Simulation summary

Q: What does HSE06+D3(BJ) give for C5H5NS3 (space group P-1)?
A: The calculated Eg is 2.12 eV.

Task: estimate the GGA-PBEsol result for Mg2GaVO6 (space group R3).
Answer: cell volume per atom 10.0 Å^3/atom

Q: What does revPBE0 give for YGeTaO6 (space group P42nm)?
A: The calculated lowest direct band-gap energy E_dir is 5.111 eV.

Q: What does r²SCAN give for Hf2VC2N (space group Imm2)?
A: The volumetric mass density is 11.03 g/cc, the average distance from each atom to its closest neighbor is 2.189 angstrom, the unit-cell parameter a is 3.180 angstrom, the b is 4.439 angstrom, the c lattice constant is 9.508 angstrom and the mean bond length between the V site and its 6 nearest neighbours is 2.216 angstrom.

Q: What does r²SCAN+D3(BJ) give for chlorothiazide form I (C7H6ClN3O4S2) (+0.5% biaxial strain parallel to (001)) (remark: doubtful: the k-points may have missed a band edge, or a crossing of bands)?
A: The electron band mass is 4.44 m₀.

Q: What does HISS give for Si2H2Cl4 (space group P21/c)?
A: The calculated lowest direct band-gap energy E_dir is 6.431 eV.

Task: estimate the r²SCAN result for TiMnV4Mo2 (space group Pmmn) (-0.8% biaxial strain in the (001) plane).
Answer: longest Ti bond length in the first coordination shell 3.097 angstrom and perpendicular strain ε⊥ along the (001) normal 0.837 %

Task: estimate the revTPSS result for Hf3PtS4Te4 (space group P2/m).
Answer: calculated Eg 0.00 eV

Q: What does TM give for In2Mg2O5 (space group P-3m1)?
A: The electron band mass is 0.26 m₀.

Task: estimate the BEEF-vdW result for V5Pd7 (space group C2/m).
Answer: mean density of states in a window of roughly ±0.4 eV centred on EF 1.018 states/eV per atom

Q: What does N12 give for Ta2TiWCo8 (space group P-4m2) (at 2 GPa)?
A: The mean density of states in a window of roughly ±0.4 eV centred on EF is 1.595 states/eV per atom, the spin polarization around the Fermi energy is -9.38 % and the largest single-site spin moment (m_max) is 0.339 Bohr magnetons.

Q: What does GGA-PBEsol give for BaCu4Se3 (space group Cmcm) (+3% biaxial strain parallel to (100))?
A: The cell volume per atom is 20.1 Å^3/atom.

Task: estimate the GGA-PBEsol result for Cs3PO2S2 (space group Imm2).
Answer: E_form -1.60 eV atom⁻¹

Q: What does HSE give for YLuTi2O7 (space group C2)?
A: The calculated lowest direct band-gap energy E_dir is 5.617 eV.

Q: What does GGA-PBEsol give for FeCo2B (space group Pnma) (+1% biaxial strain parallel to (100))?
A: The net magnetization is 1.12 μB per atom.

Task: estimate the MS-PBEl result for WMn2B4 (space group Immm) (+1.5% biaxial strain in the (010) plane).
Answer: net magnetization 0.53 μB per atom